First-principles data

Formula & Space group & Case & Functional & Result \\
\hline
FeAl$_{5}$ & No. 51 & - & r2SCAN meta-GGA & DOS near E$_{F}$ (about ±0.4 eV) 0.330 states/eV per atom \\
Ba$_{2}$PI & No. 166 & - & r2SCAN+D4 & computed widest gap in the density of states around E$_{F}$ 1.535 eV; computed HOMO-LUMO gap 1.535 eV \\
Ba1 Mn1 P2 Rh1 & I-4m2 & - & r2SCAN meta-GGA & frequency of the lowest Γ-point optical mode (negative values denote imaginary frequencies) 84.73 cm⁻¹ \\
V$_{4}$Cr(10-11) surface & No. 166 & 6.9 Å slab & HSE06 hybrid DFT & DOS near E$_{F}$ (about ±0.2 eV) 0.799 states/eV per atom \\